Compound  Symmetry  System  Method  Remark  Result
the reaction SiH2I2* → SiHI2* + H* on Si-terminated IrSi(011) (axes b < a < c)  -  -  rev-vdW-DF2  this method missed its lab check; it probably has a faster way to split  activation energy from the adsorbed reactant 0.02 eV; transition-state energy relative to the gas-phase reactant -0.73 eV
an isolated pair of neutral Rh and Pt atoms  -  lowest electronic state found, classical scattering by the repulsive part of the potential, Rh striking Pt at rest, by laboratory energy  scalar-relativistic r2SCAN  not checked against measurements  nuclear stopping cross section per target atom at a projectile energy of 153 eV 350 eV Å²; nuclear stopping cross section per target atom at a projectile energy of 458 eV 704 eV Å²; nuclear stopping cross section per target atom at a projectile energy of 1527 eV 1400 eV Å²; nuclear stopping cross section per target atom at a projectile energy of 4582 eV 2390 eV Å²
a free-standing (-111) film of 5 cation layers cut from monoclinic (P21/c) ZrO2  -  with 2 × (O replaced by NH) on each face per 44 Å² cell  PBEsol on r2SCAN+rVV10 geometries  not checked against measurements  surface formation energy (mean of both faces, relative to the crystal and free NH3 and H2O at 0 K) 1.73 J/m^2; formation energy relative to bulk monoclinic P21/c and gas-phase NH$_{3}$ and H$_{2}$O at 0 K 480.3 meV per cation; reaction energy ΔE per replacement of O with NH on the pristine film, consuming NH$_{3}$ and releasing H$_{2}$O (negative if favourable) 0.903 eV
amorphous In-Ga-Zn oxide (In:Ga:Zn = 2:1:2)  -  O atom (bonded to 1 In, 2 Ga and 1 Zn at 1.85 to 2.19 Å), defect-free, quenched sample 1  r2SCAN with semicore states  such values missed their lab check; a learned potential made the glass  NQCC C_Q for ¹⁷O 2.62 MHz
InGaZnO$_{4}$ quenched into the amorphous state at 3 K ps⁻¹  -  O atom (bonded to 2 In, 1 Ga and 1 Zn; 2.81 Å from the defect) at interstitial H (charge -1; as H on metal; nearest metals In at 1.9 Å, In at 2.0 Å, Ga at 2.7 Å, Ga at 2.8 Å and Zn at 3.0 Å)  HSE06 on r2SCAN geometries  such values missed their lab check; a learned potential made the glass; usually not the lowest form at this charge; the sign means little, as η is near 1  NQCC C_Q for ¹⁷O -2.18 MHz
clean Ru(0001) surface  -  adsorbed product of the step Cu(acac)2 → Cu(acac)* + acac*, 0.99 nm⁻² coverage  r2SCAN on r2SCAN+rVV10 geometries  the product may have lower forms  work function after adsorption 3.48 eV
aqueous reaction in which H$_{2}$O$_{2}$ combined with NH$_{3}$ oxidizes the silicon–silicon bond of Si(SiH$_{3}$)(OH)$_{2}$-SiH$_{3}$ (a molecular model of silicon)  -  multi-step oxidation pathway, 3 extra explicit waters, 1 mol L⁻¹ pre-associated etchant  ωB97M-V/SMD//B3LYP-D4  this method missed its lab check  overall free-energy barrier ΔG‡ (25 °C, largest climb from the reactants or any earlier minimum) 50.4 kJ mol⁻¹; base-10 logarithm of the per-bond Eyring rate in s⁻¹ at 25 °C and a pre-associated etchant concentration of 1 mol L⁻¹ 4.0
Mo(110) with 8.0 O/nm² on the terrace  -  etch step *MoO + *O → MoO2(g) (the Mo is an adatom, and takes O from the terrace), 1.12 nm^2 surface supercell  r2SCAN+rVV10  not checked against measurements  energy barrier from the start of the reaction path 0.55 eV; barrier for the reverse step, starting from the adsorbed products 0.23 eV
tetrahydrofuran adsorbed on α-cristobalite SiO2(101) with 4.9 single silanols per nm²  -  coverage 0.61 per nm², intact  r2SCAN+rVV10  -  surface distortion energy 0.16 eV; energy cost of distorting the adsorbate from its free geometry to its adsorbed geometry 0.01 eV; interaction energy of the strained adsorbate and surface in the distortion/interaction analysis -0.99 eV; nonlocal dispersion component of E$_{ads}$ -0.26 eV
theta-Al$_{2}$Cu  -  no grain boundaries, completely diffuse surface scattering, orientation average  RPBE + a Boltzmann size-effect model  not checked against measurements; its bulk resistivity comes from a calculation that missed its lab check  resistivity of a 5 nm wide square wire at 295 K 20.8 μΩ·cm; resistivity of a 10 nm wide square wire at 295 K 13.1 μΩ·cm; resistivity of a 20 nm wide square wire at 295 K 9.25 μΩ·cm; resistivity of a 50 nm wide square wire at 295 K 6.94 μΩ·cm
α-Al2O3  R-3c  S migration by the interstitial mechanism, path: the lowest for long-range travel, charge +2  HSE  not checked against measurements  activation barrier for hopping 2.20 eV
amorphous indium zinc oxide with an atomic In:Zn ratio of 1:1  -  O atom (bonded to 2 In and 2 Zn at 1.99 to 2.24 Å), defect-free, melt-quenched sample 2  HSE06 on r2SCAN geometries  such values missed their lab check; a learned potential made the glass  NQCC C_Q for ¹⁷O -1.66 MHz
the reaction AlH(CH3)I* → AlH(CH3)* + I* on Al-terminated Al3Ti(110)  -  -  rev-vdW-DF2  this method puts whole depositions too far uphill  surface reaction energy ΔE, each adsorbate in its own cell 0.07 eV
one adsorbed Al atom at a B-type step (triangular microfacet) of Al(111) with an alternating Al–In step edge  -  -  transition-state theory on r2SCAN+rVV10  this method missed its lab check on barriers; the adatom is metastable, as it's lower once it enters or rearranges the surface; the added element's arrangement is assumed  terrace diffusion hop rate per path at 25 °C 1.1e+11 s⁻¹
one Ta atom on free-standing monolayer 1T-PtSe2 with one Pt vacancy  -  -  r2SCAN+rVV10  this method missed its lab check; may not be converged; the atom pulls one of the sheet's from its place  transition-state energy for penetration relative to the free atom -8.47 eV; transition-state energy for passing through the sheet, relative to bulk Ta -0.16 eV
H-passivated Si(100)-2×1 with each dimer atom bonded to one H  -  reaction Si-H* + HfCpCl3 → Si-HfCl3* + CpH (HfCpCl3 = trichloro(cyclopentadienyl)hafnium), 1.18 nm² supercell, gas pressure 10 Pa  transition-state theory on optB88-vdW//r2SCAN+rVV10  r2SCAN+rVV10 missed its lab check on sticking probabilities; the saddle may be that of another motion; with estimated vibrations  common logarithm of the net per-site reaction rate in s⁻¹ at 150 °C, competition from other reactions ignored -18.6; common logarithm of the net per-site reaction rate in s⁻¹ at 250 °C, competition from other reactions ignored -15.4; common logarithm of the net per-site reaction rate in s⁻¹ at 350 °C, competition from other reactions ignored -13.2; common logarithm of the net per-site reaction rate in s⁻¹ at 450 °C, competition from other reactions ignored -11.6
gaseous SnCl(OH)⁻  -  doublet, anion of: chloro(hydroxo)tin  ωB97X-D3(BJ)  -  net Hirshfeld charge on the Sn atom -0.17 e; net Hirshfeld charge on the Cl atom -0.45 e; OH group charge (Hirshfeld) -0.37 e; Hirshfeld spin on Sn 0.89; Hirshfeld spin on Cl 0.05; spin population (Hirshfeld) of the hydroxido ligand 0.07
an isolated pair of neutral Zr and Cs atoms  -  lowest electronic state found, classical scattering by the repulsive part of the potential, by centre-of-mass energy  scalar-relativistic LDA  not checked against measurements  momentum-transport cross section for collisions at 100 eV 5.84 Å²; momentum-transport cross section for collisions at 300 eV 3.60 Å²; momentum-transport cross section for collisions at 1000 eV 1.93 Å²; momentum-transport cross section for collisions at 3000 eV 1.03 Å²
sinoite (Si$_{2}$N$_{2}$O)  -  substitutional Sn impurity at the Si site, charge -1, spin 1/2, about C1 symmetry, nucleus: Si with 1 O at 1.61 Å and 3 N at 1.66 to 1.75 Å, 3.07 Å from the atom with the most spin  HSE  this charge is never the stable one  integrated spin magnetization in the atom's Voronoi volume 0.009 electrons; net s-electron spin within the atom's projector augmented-wave sphere -0.001 electrons; spin-up minus spin-down p occupation in the atom's PAW sphere 0.002 electrons; d contribution to the site's PAW-sphere spin magnetisation 0.003 electrons
polar Pca2₁ Hf$_{0.5}$Zr$_{0.5}$O$_{2}$ with cation-site fractions of 12.5% Sc and 12.5% Ta  -  unstressed, disorder represented by a single Hf$_{12}$Zr$_{12}$Sc$_{4}$Ta$_{4}$O$_{64}$ quasirandom cell  HSE  -  mean static dielectric constant at fixed strain 23.5; static dielectric constant for E ∥ a (long axis), clamped cell 20.4; static dielectric constant along b at fixed strain 25.5; static relative permittivity ε$_{r}$ along the polar c-axis at constant strain 24.6
wurtzite GaN  P63mc  Ag on Ga's site, net spin 2 μB at charge 0 and 1 μB at charge -1  r²SCAN  -  mass-weighted displacement ΔQ between charge states 0 and -1 1.33 amu^½ Å; max. atomic displacement, 0/-1 0.08 Å
HCl-modified wurtzite ZnO(10-10) (0.7 molecules/nm² adsorbed on the clean surface)  -  1.34 nm^2 surface supercell  r2SCAN+rVV10  from a provisional projection  avg. ICOHP (Zn–O back bonds, intact), before modification, surface Zn binding 1 added Cl -2.41 eV; final-state average ICOHP of the unbroken back bonds to O of surface Zn atoms having 1 added Cl neighbours -1.94 eV
bare W(110)  -  reaction Mo(PhEt)2 → C16H19Mo* + H* (by C-H scission; Mo(PhEt)2 = bis(ethylbenzene)molybdenum) at a full inhibitor layer of butanethiol (bound by BuSH → C4H9* + S* + ½ H2; 2.7 per nm²), less one molecule per cell,, 1.48 nm² cell, gas at 10 Pa  transition-state theory on rev-vdW-DF2//r2SCAN+rVV10  not checked against measurements; with estimated vibrations  Arrhenius activation energy E$_{a}$ with the adsorbed state as initial state, T = 250 °C 0.01 eV; log10 of the first-order rate constant for reaction of the adsorbed species, in s⁻¹, at 250 °C 11.5; lg(k$_{rev}$/s⁻¹), T = 250 °C 4.6
β-Si$_{3}$N$_{4}$ (0001) surface with NH$_{2}$ and NH densities of 6.0 and 6.0 nm⁻², respectively  -  reaction N-Hf(NMe2)3* + N2H4 → N-Hf(NMe2)2(NHNH2)* + HNMe2 (co-reactant's ligand exchange; following N-H* + Hf(NMe2)4 → N-Hf(NMe2)3* + HNMe2; the grafted Hf is bonded to one NH and one NH2 of the surface), periodic surface cell, 1.50 nm²  transition-state theory on rev-vdW-DF2//r2SCAN+rVV10  r2SCAN+rVV10 missed its lab check on barriers; a higher saddle may lie on the way  base-10 logarithm of the rate constant (s⁻¹) at 100 °C, with the adsorbed state as the initial state -0.6; base-10 logarithm of the rate constant (s⁻¹) at 200 °C, with the adsorbed state as the initial state 2.3; base-10 logarithm of the rate constant (s⁻¹) at 300 °C, with the adsorbed state as the initial state 4.2; base-10 logarithm of the rate constant (s⁻¹) at 400 °C, with the adsorbed state as the initial state 5.5